Calculated properties

With LAK on r2SCAN geometries, we obtain for an In atom (bonded to 5 O; 2.51 Å from the defect) at interstitial H (charge -1; as a hydroxyl; nearest metals In at 2.5 Å, Ga at 2.6 Å, Ga at 2.7 Å, In at 2.8 Å and Ga at 2.9 Å) in non-crystalline InGaZnO$_{4}$ (remark: such values missed their lab check, which had only other elements; a learned potential made the glass; metals trap two of the electrons, and in HSE06 such forms are almost never as stable as charge +1) a C_Q(¹¹⁵In) of 303 MHz.